PET-MAD-S 1.6 (machine-learned potential) gives MgPbF₆ [Fm3̄m] a wavenumber of the lowest-lying optical phonon at the Brillouin zone centre (negative if imaginary) of -73.00 cm⁻¹.
hybrid DFT (HSE06) gives YZrZnCd [I4/mmm] an average DOS within approximately ±0.2 eV of the Fermi level of 0.627 states/eV per atom.